First-principles data

transition state of the gas-phase silylation Ru(acac)2(CO)2 + SiH2Cl2 → Ru(SiHCl2)(acac)(CO)2 + Hacac, singlet path; Hacac: acetylacetone (enol), acac: acetylacetonate | ωB97X-D3(BJ) | r_H–O (forming bond): 1.50 angstrom | Mayer bond order of the incipient H···O bond: 0.24
gas-phase acac/silyl exchange Rh(acac)(cod) + SiHCl3 → Rh(SiCl3)(cod) + Hacac, Hacac: acetylacetone (enol), acac: acetylacetonate, cod: 1,5-cyclooctadiene | ωB97X-D3(BJ) | length of the newly formed H–O bond in the second product: 1.01 angstrom | MBO(H–O) for the new bond in the second product: 0.86
the transition state of the gas-phase silylation Ir(acac)(cod) + SiHCl3 → Ir(SiCl3)(cod) + Hacac, singlet path, step 2 of 2; Hacac: acetylacetone (enol), acac: acetylacetonate, cod: 1,5-cyclooctadiene | ωB97X-D3(BJ) | d(H–O) for the bond formed by the reaction: 1.72 angstrom | Mayer bond order (MBO) of the H–O bond created during the reaction: 0.04
gas-phase reaction Mo(CO)5 + C6H5OH → MoH(OC6H5)(CO)5, second reactant: a molecular model of a phenolic hydroxyl; surface modeled: an oxidised carbon mask, or a resist | ωB97X-D3(BJ) (remark: the path may end in a higher isomer of the product) | interatomic distance of the former H–O bond in the product: 3.64 angstrom | Mayer bond order between the formerly bonded H and O atoms in the product: 0.02